Computed values

ligand redistribution Rh(CH2CHCH2)(CO)2(g) + BH3(g) → RhH(CO)2(g) + BH2CH2CHCH2(g)
functional: ωB97X-D3(BJ)
Rh-C distance (reacting bond in the first reactant): 2.17 Å
Rh-C Mayer bond order (reacting bond in the first reactant): 1.51
Hirshfeld charge on the Rh in the first reactant: 0.16 e
B-H distance (reacting bond in the second reactant): 1.20 Å
B-H Mayer bond order (reacting bond in the second reactant): 0.98
Hirshfeld charge on the B in the second reactant: 0.18 e